Computed values

Task: estimate the RPBE//rev-vdW-DF2 result for the reaction CHC* → C2* + H* on Mo(110).
Answer: activation barrier from the adsorbed reactant 1.05 eV

Q: What does r²SCAN+rVV10//rev-vdW-DF2 give for the dissociation of adsorbed CH₃CH into adsorbed CH₃C and H on Ru(101̄5) (remark: the same calculation in rev-vdW-DF2 missed its lab check)?
A: The activation barrier from the adsorbed reactant is 0.26 eV.